Simulation summary

Formula & Symmetry & System & Theory & Remark & Surface energy per unit area [J/m^2] \\
\hline
CuInI4 & I-4 & (213) surface & r2SCAN+rVV10 & may be polar & 0.27 \\
Ga$_{8}$CoSc$_{2}$(113) slab & P4/mmm & no spin & r2SCAN & - & 1.14 \\
ordered Mn$_{5}$Sn$_{1.5}$Ge$_{1.5}$(11$\bar{2}$2) slab & P$\bar{6}$2m & - & r2SCAN & - & 0.84 \\
hexagonal antiperovskite Ba$_{3}$SbN(10$\bar{1}$1) slab & P6$_{3}$/mmc & - & r2SCAN+rVV10 & may be polar & 0.65 \\
Sc$_{2}$Ba$_{2}$O$_{5}$(010) slab & Ima2 & - & r2SCAN & - & 1.13 \\
InMgCuTe$_{3}$(100) slab & Cm & - & r2SCAN & may be polar & 0.41 \\
GdNaI$_{4}$(010) slab & P2/c & - & r2SCAN & - & 0.11 \\
Y4InN3 & P63/mmc & (21-30) surface & r2SCAN & - & 1.46 \\